First-principles data

crystal; case; method; remark; result
Si-Si oxidation in SiF3-SiH3 (Si cluster model) by aqueous H2O2 + NH3; 3 additional explicit waters, 1 M preassociated etchant, alternative (not the lowest) path, multistep oxidation; PBE0-D3(BJ)/SMD//B3LYP-D4; this method missed its lab check; maximum Gibbs energy rise from the reactants or any minimum to a later transition state at 25 °C 39.1 kJ mol⁻¹
aqueous-phase hydrolysis of the Mo-O linkage by H3O⁺ in the MoO2(OH)-OMoO2OH cluster representing MoO3; 6 additional explicit water molecules, 1 M etchant, hydrolysis; ωB97M-V/SMD//B3LYP-D4; "this method missed its lab check; the metal has fewer neighbors than in many solids, so may react far more easily than its film; the metal may hold too few waters; ωB97M-V's barriers on metals are below measured ones; forms with a further bridge, which can be much lower, were left out"; "maximum Gibbs energy rise from the reactants or any minimum to a later transition state at 25 °C 38.2 kJ mol⁻¹; base-10 logarithm of the per-bond Eyring rate in s⁻¹ at 25 °C and an etchant concentration of 1 mol L⁻¹ 6.1"